DFT results

Compound & Space group & Functional & ω_p [eV] & Fermi velocity v_F (rms) [×10⁵ m/s] & Electrical resistivity times electron MFP [×10⁻¹⁶ Ω m²] & Smallest principal plasma frequency [eV] & Maximum Drude plasma frequency [eV] & Figure of merit ρλ along the optimal transport axis [×10⁻¹⁶ Ω m²] \\
\hline
Hf-Be compound Hf2Be17 & #194 & r²SCAN & 4.28 & 7.03 & 19.6 & 4.01 & 4.78 & 15.5 \\